Simulation summary

formula, case, functional, remark, result
bare r-GeO₂(110) (r = rutile), "etch step *Ge + *OH + HF(g) → *Ge-F + H2O(g) (HF turning OH into H2O; once the site has reacted with 1 HF), surface area of 1.07 nm² per cell", r2SCAN+rVV10, not checked against measurements; sensitive to the slab's thickness, "adsorption energy of the reactant in the initial state, negative when bound -0.65 eV; energy change of reaction, separated reactants to products after desorption 1.52 eV; ΔE (separated reactants → separated products, best site) 0.26 eV; energy change from the separated reactants to the products as adsorbed, desorption not included -0.64 eV"
F/α-cristobalite SiO₂(101) at a coverage of 4.9 nm⁻², "etch step (*O)2SiF2 + CH3F(g) → (*O)SiF3 + *OCH3 (CH3F breaking the Si-O back bond; once the site has reacted with 1 HF), simulation cell of 1.63 nm²", HSE06-D3(BJ)//r2SCAN+rVV10 with a CCSD(T) cluster correction, not checked against measurements, energy of adsorption before reaction (negative = favourable) -0.24 eV; product energy minus the sum of the isolated reactant energies -0.29 eV
adsorbate-free Si₀.₇₅Ge₀.₂₅(001)-(2×1) with its in-plane lattice constrained to that of Si (−1.0%), "reaction Si2H6(g) → Si2H5* + H* (dissociative adsorption; Si2H5 goes to the Ge atom and H to the Si atom) at the two atoms of one dimer (bare Si and bare Ge), A = 2.36 nm² per surface cell", RPBE//r2SCAN+rVV10, not checked against measurements; one random arrangement of the alloy, "ΔE_ads before reaction (negative if bound) 0.15 eV; reaction energy with the separated reactants as the zero of energy, to the product -1.13 eV"
otherwise H-covered Ge(001)-2×1, "reaction SnH4(g) → SnH3* + H* (dissociative adsorption) at the two atoms of one dimer (bare Ge and bare Ge), 2.56 nm² cell", RPBE//r2SCAN+rVV10, not checked against measurements, "ΔE_ads before reaction (negative if bound) 0.16 eV; reaction energy with the separated reactants as the zero of energy, to the product -1.28 eV"
β-Si3N4(0001) with 6.0 NH2 and 6.0 NH per nm², "reaction N-H* + SiMe3(NHSiMe3) → N-SiMe2(NHSiMe3)* + CH4 (first ligand exchange), 1.50 nm² cell", HSE06-D3(BJ)//r2SCAN+rVV10 with a ωB97M-V cluster correction, not checked against measurements, "pre-reaction adsorption energy (negative = energetically favorable) -0.68 eV; final-state energy with the by-product desorbed, referenced to the isolated reactants -1.43 eV; net energy change for adsorption plus surface reaction, starting from separated reactants and excluding product desorption -1.62 eV; energy of desorption of the volatile reaction product 0.19 eV"
otherwise H-passivated 4H-SiC(0001) surface with bilayer-high steps, "reaction SiH2Cl2(g) → SiH2Cl* + Cl* (dissociative adsorption) at two neighbouring atoms of a step's edge (bare C and bare C), A = 2.62 nm² per surface cell", ωB97M-V//r2SCAN+rVV10, not checked against measurements, "ΔE_ads before reaction (negative if bound) -0.42 eV; reaction energy with the separated reactants as the zero of energy, to the product -2.15 eV"
clean Si(001)-(2×1), "reaction AsH2C(CH3)3(g) → AsHC(CH3)3* + H* (dissociative adsorption) at the two atoms of one dimer (bare Si and bare Si), A = 2.36 nm² per surface cell", r2SCAN+rVV10, not checked against measurements, "ΔE_ads before reaction (negative if bound) -1.50 eV; reaction energy with the separated reactants as the zero of energy, to the product -2.64 eV"
pristine Re(0001) surface, "etch step HCl(g) → Cl (on 3 Re) + H (on 3 Re) (HCl breaking its H-Cl bond), surface area of 1.05 nm² per cell", RPBE//r2SCAN+rVV10, not checked against measurements, "adsorption energy of the reactant in the initial state, negative when bound 0.14 eV; reaction energy with the separated reactants as the zero of energy -1.64 eV"